When the (001) surface of orthorhombic MgSiO3 perovskite (9.5 Å thick film) is calculated with HSE06@PBE, the calculated band gap is 5.4 eV. In the lab, bulk MgSiO3 (enstatite, Pbca) shows a band gap of 8.8 eV (300 K, normal-incidence specular reflectance).
We ran GLLB-SC on MgCd2ZnS4 (P3m1, No. 156) and found that its CBM effective mass is 0.21 mₑ.
We ran PBE on the (100) surface of GaAl (Aem2, No. 39) (9.1 Å thick film) and found that its mean nearest-neighbor separation is 2.611 Å, its geometric slab thickness excluding atomic radii is 7.092 Å and its smallest interatomic separation is 2.603 Å.
When TaNbCN (P3m1, No. 156) is calculated with r²SCAN, the V/N is 11 Å^3/atom.
We ran PBEsol+D3(BJ) on the (010) surface of In2GaAl3P3As3 (Cm, No. 8) (18.2 Å thick film) and found that its calculated smallest direct gap is 1.279 eV.
When a substitutional indium impurity at the molybdenum site (next to 6 S) in TaMo3S5Se3 (P3m1, No. 156) (doped with 11.1% indium) is calculated with PBEsol, the net spin magnetization integrated over the cell is 0.000 μ_B and the largest local magnetic moment (spin contribution) is 0.000 μ_B.
We ran MACE-MPA-0 (machine-learned potential) on CoPt2Ni (Pmmm, No. 47) and found that its ΔEf is -0.1 eV atom⁻¹.
We ran HSE06@PBE on a 2D sheet of In2GaAlSe6 (Cm, No. 8) (1 monolayer) and found that its calculated band gap is 1.9 eV.